Zn at the Σ5 (001) twist grain boundary in fcc Ir, 1.35 solute atoms per nm² / RPBE (remark: the same calculation in r2SCAN missed its lab check) / minimum segregation energy over all sites, relative to the most stable bulk Ir site (negative if bound) -0.37 eV